Computed values

With r2SCAN meta-GGA, we obtain for Cu_i in alpha-Al2O3 (R-3c) (net spin 1 μB at charge +2 and 0 μB at charge +1) (remark: such values missed their lab check) a relaxation energy in charge state +2, from the equilibrium geometry of charge state +1 of 1.34 eV, an electron–phonon coupling strength (Huang–Rhys factor) in charge state +2, from the geometry of charge state +1 of 17, a ħω_eff, charge state q = +2, along the +2/+1 configuration coordinate of 70 meV, a relaxation energy in charge state +1, from the equilibrium geometry of charge state +2 of 1.40 eV, an electron–phonon coupling strength (Huang–Rhys factor) in charge state +1, from the geometry of charge state +2 of 18 and a ħω_eff, charge state q = +1, along the +2/+1 configuration coordinate of 70 meV.
With HSE06 ΔSCF on r2SCAN+rVV10 geometries, we obtain for a surface Zr atom (bonded to 6 O, and to O of the adsorbate; 1.1 Å below the adsorbate-free surface's top heavy atom) beside reacted acetic acid (split into C2H3O2 (on Zr) and H (on O)) on hydroxylated m-ZrO2(001) at a bridging OH coverage of 7.5 nm⁻² (coverage 0.93 per nm²) (remark: its lab check passed, but had no case like this; other products may be lower; less sure for a transition metal in a compound) a XPS chemical shift of Zr 3d5/2 from the substrate component of 0.38 eV.
Calculations on inward diffusion of O at the Co/Si-terminated CoSi2(110) surface (the most weakly bound atom of an adsorbed layer of 4.9 O atoms/nm² (4 per cell), with the others left on the surface, from its most stable site on the surface to that up to 2.15 Å deep) with r2SCAN+rVV10 + harmonic transition-state theory on rescaled rev-vdW-DF2 geometries and vibrations (remark: not checked against measurements) yield a decadic logarithm of the 200 °C rate coefficient in s⁻¹ of -19.2, a decadic logarithm of the 300 °C rate coefficient in s⁻¹ of -13.6 and a decadic logarithm of the 400 °C rate coefficient in s⁻¹ of -9.7.
Calculations on one excess Pd atom in orthorhombic RhSi (Pnma) (having taken the site of one Rh, which it pushed off) with r2SCAN meta-GGA yield a Pd Bader charge of -0.61 e, a local magnetic moment on Pd of 0 μ_B, a trace of the relaxation volume tensor of 21.9 Å3, a shortest Pd-Si interatomic distance of 2.34 Å and a shortest Pd-Rh interatomic distance of 2.59 Å.